Simulation summary

Compound, System, Theory, Remark, ⁶⁷Zn quadrupolar coupling constant C_Q [MHz]
amorphous InGaZnO4 quenched at 270 K/ps, "Zn atom (bonded to 4 O; 2.52 Å from the defect) at interstitial H (charge -1; as H on metal; nearest metals Ga at 1.6 Å, Zn at 2.5 Å, Zn at 2.8 Å, Ga at 3.1 Å and Ga at 3.2 Å)", HSE06 on r²SCAN geometries, such values missed their lab check; a learned potential made the glass; usually not the lowest form at this charge, 27.0